formula; space group; case; functional; remark; result
zinc-blende ZnS; F-43m; In on Zn's site, in the growth that favours it most; r2SCAN with HSE06 band edges; further charges may be stable; "formation energy E_f of the defect with charge +1 for a Fermi level at the top of the valence band -1.50 eV; formation energy E_f of the defect with charge -1 for a Fermi level at the top of the valence band 4.85 eV"
NbAlBa2O6; Fm-3m, no. 225; missing Al atom, at the allowed chemical potentials that minimize its formation energy; r2SCAN with HSE06 band edges; -; formation energy E_f of the defect with charge -3 for a Fermi level at the top of the valence band 7.87 eV
monoclinic InSe; -; missing In atom, at the allowed chemical potentials that minimize its formation energy; r2SCAN+rVV10 with HSE06 band edges; further charges may be stable; formation energy E_f of the defect with charge -3 for a Fermi level at the top of the valence band 4.93 eV
Li2PtI6O18; P3, no. 143; interstitial O, equilibrated with the crystal's decomposition phases; r2SCAN with HSE06 band edges; -; "formation energy E_f of the defect with charge +2 for a Fermi level at the top of the valence band -0.76 eV; formation energy E_f of the defect with charge +1 for a Fermi level at the top of the valence band 0.57 eV; formation energy E_f of the defect with charge 0 for a Fermi level at the top of the valence band 1.60 eV; formation energy E_f of the defect with charge -1 for a Fermi level at the top of the valence band 4.40 eV; formation energy E_f of the defect with charge -2 for a Fermi level at the top of the valence band 6.30 eV"
HfSrO3; Pnma, no. 62; Ce replacing Sr, at the allowed chemical potentials that minimize its formation energy; r2SCAN with HSE06 band edges; further charges may be stable; "formation energy E_f of the defect with charge +2 for a Fermi level at the top of the valence band -6.84 eV; formation energy E_f of the defect with charge +1 for a Fermi level at the top of the valence band -4.51 eV; formation energy E_f of the defect with charge 0 for a Fermi level at the top of the valence band 0.84 eV"
ScAgBaS3; Pnma, no. 62; Mg replacing Sc, at the allowed chemical potentials that minimize its formation energy; r2SCAN with HSE06 band edges; further charges may be stable; formation energy E_f of the defect with charge -1 for a Fermi level at the top of the valence band 1.00 eV
TbLiSe2; R-3m, no. 166; interstitial Se, at the allowed chemical potentials that minimize its formation energy; r2SCAN with HSE06 band edges; further charges may be stable; "formation energy E_f of the defect with charge +2 for a Fermi level at the top of the valence band 0.84 eV; formation energy E_f of the defect with charge +1 for a Fermi level at the top of the valence band 1.30 eV; formation energy E_f of the defect with charge 0 for a Fermi level at the top of the valence band 1.65 eV; formation energy E_f of the defect with charge -2 for a Fermi level at the top of the valence band 6.00 eV"
delafossite ScAgO2; -; interstitial Sc, equilibrated with the crystal's decomposition phases; r2SCAN with HSE06 band edges; -; "formation energy E_f of the defect with charge +3 for a Fermi level at the top of the valence band 2.26 eV; formation energy E_f of the defect with charge +2 for a Fermi level at the top of the valence band 4.40 eV; formation energy E_f of the defect with charge +1 for a Fermi level at the top of the valence band 6.70 eV; formation energy E_f of the defect with charge 0 for a Fermi level at the top of the valence band 9.52 eV; formation energy E_f of the defect with charge -1 for a Fermi level at the top of the valence band 12.39 eV; formation energy E_f of the defect with charge -2 for a Fermi level at the top of the valence band 15.66 eV"
AgPbAsS3; P21/c; N on S's site, site 4e at 0.38 0.72 0.64, in the growth that favours it most; r2SCAN with HSE06 band edges; -; "formation energy E_f of the defect with charge +1 for a Fermi level at the top of the valence band 3.12 eV; formation energy E_f of the defect with charge 0 for a Fermi level at the top of the valence band 3.34 eV; formation energy E_f of the defect with charge -1 for a Fermi level at the top of the valence band 3.76 eV"
Sc2TeSe2; Immm; Sc vacancy, in the growth that favours it most; r2SCAN+rVV10 with HSE06 band edges; -; formation energy E_f of the defect with charge -3 for a Fermi level at the top of the valence band 3.60 eV
Tb3WO9B; P6_3, no. 173; N replacing O, growth environment most conducive to this defect, lattice site 6c (0.13, 0.62, 0.22); r2SCAN with HSE06 band edges; -; "formation energy E_f of the defect with charge +3 for a Fermi level at the top of the valence band -1.41 eV; formation energy E_f of the defect with charge +2 for a Fermi level at the top of the valence band -0.85 eV; formation energy E_f of the defect with charge +1 for a Fermi level at the top of the valence band 0.87 eV; formation energy E_f of the defect with charge 0 for a Fermi level at the top of the valence band 2.71 eV; formation energy E_f of the defect with charge -1 for a Fermi level at the top of the valence band 4.68 eV"
Cr4BiRbO14; P2_1/c, no. 14; missing Bi atom, equilibrated with the crystal's decomposition phases; r2SCAN with HSE06 band edges; -; "formation energy E_f of the defect with charge +3 for a Fermi level at the top of the valence band 0.99 eV; formation energy E_f of the defect with charge +2 for a Fermi level at the top of the valence band 1.86 eV; formation energy E_f of the defect with charge +1 for a Fermi level at the top of the valence band 2.41 eV; formation energy E_f of the defect with charge 0 for a Fermi level at the top of the valence band 4.01 eV; formation energy E_f of the defect with charge -1 for a Fermi level at the top of the valence band 5.39 eV; formation energy E_f of the defect with charge -3 for a Fermi level at the top of the valence band 8.56 eV"